Calculated properties

compound, symmetry, system, functional, remark, top optical phonon [cm⁻¹]
cubic AlFe2Mn, No. 225, keeping the MnFe2Ga lattice, DFT (PBEsol), without LO-TO splitting, 382